We ran ωB97M-V without VV10//ωB97X-D3(BJ) on gaseous Ta(SH)4 (name: tetrakis(sulfanyl)tantalum) and found that its μ is 1.27 D.
We ran PBE0-D3(BJ) on gaseous SiI3CH3 and found that its dipole moment μ is 1.56 D, its HOMO energy (E_HOMO) is -7.51 eV, its theoretical HOMO-LUMO gap is 5.65 eV, its vibrational zero-point energy is 105.6 kJ/mol and its standard absolute entropy, 298 K is 404 J/(mol K).
We ran PBE0-D3(BJ) on gaseous Sc(iBu)Cl2 and found that its electric dipole moment is 4.40 D, its E(HOMO) is -7.00 eV, its theoretical HOMO–LUMO gap is 5.43 eV, its zero-point correction is 320.7 kJ/mol, its S⦵(298 K) is 428 J/(mol K) and its harmonic ν̃ of the most intense IR band is 497 cm^-1.
When gaseous [TiCl4]2 is calculated with PBE0-D3(BJ), the electric dipole moment is 0.03 D, the E(HOMO) is -9.57 eV, the theoretical HOMO–LUMO gap is 5.83 eV, the zero-point correction is 31.6 kJ/mol, the S⦵(298 K) is 573 J/(mol K) and the harmonic ν̃ of the most intense IR band is 514 cm^-1.
When gaseous Si(CH3)2(N(CH3)2)(OCHO) is calculated with ωB97X-D3(BJ), the dipole moment μ is 1.79 D.
When gaseous Ag(OH) is calculated with PBE0-D3(BJ), the electric dipole moment is 4.46 D, the E(HOMO) is -6.87 eV, the theoretical HOMO–LUMO gap is 4.12 eV, the zero-point correction is 30.9 kJ/mol, the S⦵(298 K) is 254 J/(mol K) and the harmonic ν̃ of the most intense IR band is 779 cm^-1.
When an isolated pair of neutral Cr and Ni atoms (lowest electronic state found, positive if the Ni end is positive) is calculated with scalar-relativistic r²SCAN, the dipole moment μ at an interatomic distance of 1.2 Å is -2.74 D, the dipole moment μ at an interatomic distance of 1.3 Å is -2.65 D, the dipole moment μ at an interatomic distance of 1.4 Å is -2.38 D, the dipole moment μ at an interatomic distance of 1.5 Å is -1.88 D, the dipole moment μ at an interatomic distance of 1.6 Å is -1.57 D and the dipole moment μ at an interatomic distance of 1.8 Å is -1.31 D.
We ran PBE0-D3(BJ) on gaseous W(CO)5(OH2) and found that its electric dipole moment is 6.09 D, its E(HOMO) is -6.35 eV, its theoretical HOMO–LUMO gap is 3.90 eV, its zero-point correction is 175.5 kJ/mol, its S⦵(298 K) is 510 J/(mol K) and its harmonic ν̃ of the most intense IR band is 2051 cm^-1.
We ran PBE0-D3(BJ) on gaseous AlH3(NEtMe2) and found that its electric dipole moment is 5.17 D, its E(HOMO) is -7.27 eV, its theoretical HOMO–LUMO gap is 6.86 eV, its zero-point correction is 452.9 kJ/mol, its S⦵(298 K) is 386 J/(mol K) and its harmonic ν̃ of the most intense IR band is 757 cm^-1.
When gaseous SiHF3 is calculated with ωB97X-D3(BJ), the dipole moment μ is 1.33 D.
When gaseous LaI2 is calculated with PBE0-D3(BJ), the electric dipole moment is 5.31 D, the E(HOMO) is -4.50 eV, the theoretical HOMO–LUMO gap is 2.18 eV, the zero-point correction is 2.3 kJ/mol, the S⦵(298 K) is 353 J/(mol K) and the harmonic ν̃ of the most intense IR band is 188 cm^-1.
We ran ωB97M-V without VV10//ωB97X-D3(BJ) on gaseous ZrHCl2 (name: dichlorohydridozirconium) and found that its μ is 0.19 D.
When gaseous NbCl5(OMe2) is calculated with PBE0-D3(BJ), the electric dipole moment is 4.32 D, the E(HOMO) is -8.43 eV, the theoretical HOMO–LUMO gap is 4.58 eV, the zero-point correction is 234.7 kJ/mol, the S⦵(298 K) is 502 J/(mol K) and the harmonic ν̃ of the most intense IR band is 389 cm^-1.
When gaseous dmbd (name: 2,3-dimethyl-1,3-butadiene) is calculated with ωB97M-V without VV10//ωB97X-D3(BJ), the μ is 0.00 D and the isotropic static electronic polarizability is 11.8 Å3.
When gaseous SnH2(NH3) (name: amminedihydridotin) is calculated with ωB97M-V without VV10//ωB97X-D3(BJ), the μ is 4.57 D.
When an isolated neutral Mg–Cr atom pair (sign convention: + for a positive Cr end, state: lowest found) is calculated with scalar-relativistic r²SCAN, the dipole moment μ at an interatomic distance of 0.45 Å is 3.98 D, the dipole moment μ at an interatomic distance of 0.5 Å is 3.50 D, the dipole moment μ at an interatomic distance of 0.6 Å is 2.55 D, the dipole moment μ at an interatomic distance of 0.7 Å is 1.52 D, the dipole moment μ at an interatomic distance of 0.8 Å is 0.18 D and the dipole moment μ at an interatomic distance of 0.9 Å is -0.58 D.
When gaseous W(C2H4)(CO)5 (name: pentacarbonyl(ethylene)tungsten) is calculated with ωB97M-V without VV10//ωB97X-D3(BJ), the μ is 2.33 D.
When gaseous AlMe2(CF3) is calculated with PBE0-D3(BJ), the electric dipole moment is 3.24 D, the E(HOMO) is -8.24 eV, the theoretical HOMO–LUMO gap is 6.99 eV, the zero-point correction is 221.1 kJ/mol, the S⦵(298 K) is 422 J/(mol K) and the harmonic ν̃ of the most intense IR band is 1046 cm^-1.
When gaseous Hdmap (Hdmap: 1-dimethylamino-2-propanol, dmap: 1-dimethylamino-2-propoxide) is calculated with ωB97X-D3(BJ), the dipole moment μ is 2.67 D.
We ran scalar-relativistic r²SCAN on an isolated neutral F–Sc atom pair (sign convention: + for a positive Sc end, state: lowest found) and found that its dipole moment μ at an interatomic distance of 0.9 Å is -2.43 D, its dipole moment μ at an interatomic distance of 1 Å is -2.56 D, its dipole moment μ at an interatomic distance of 1.1 Å is -2.67 D, its dipole moment μ at an interatomic distance of 1.2 Å is -2.09 D, its dipole moment μ at an interatomic distance of 1.3 Å is -1.43 D and its dipole moment μ at an interatomic distance of 1.4 Å is -0.77 D.
When gaseous AlMe2(CH2tBu) is calculated with PBE0-D3(BJ), the electric dipole moment is 0.06 D, the E(HOMO) is -7.12 eV, the theoretical HOMO–LUMO gap is 6.69 eV, the zero-point correction is 575.8 kJ/mol, the S⦵(298 K) is 465 J/(mol K) and the harmonic ν̃ of the most intense IR band is 706 cm^-1.
When gaseous GaCl2(OCH2CF3) is calculated with PBE0-D3(BJ), the electric dipole moment is 1.61 D, the E(HOMO) is -9.19 eV, the theoretical HOMO–LUMO gap is 7.34 eV, the zero-point correction is 132.2 kJ/mol, the S⦵(298 K) is 439 J/(mol K) and the harmonic ν̃ of the most intense IR band is 1213 cm^-1.
When gaseous MnCp(CO)2(NH3) is calculated with PBE0-D3(BJ), the electric dipole moment is 5.07 D, the E(HOMO) is -5.55 eV, the theoretical HOMO–LUMO gap is 4.66 eV, the zero-point correction is 374.0 kJ/mol, the S⦵(298 K) is 430 J/(mol K) and the harmonic ν̃ of the most intense IR band is 1993 cm^-1.
We ran rev-vdW-DF2 on gaseous C8H18Br4Si2 (SMILES CC(C)(C)[Si](Br)(Br)[Si](Br)(Br)C(C)(C)C) (from the crystal with space group P-1, 1 formula unit per primitive cell) and found that its dipole moment μ is 0.00 D, its mean Si–Br bond distance is 2.256 Å, its mean Si–C bond distance is 1.913 Å and its mean Si-Si bond length is 2.374 Å.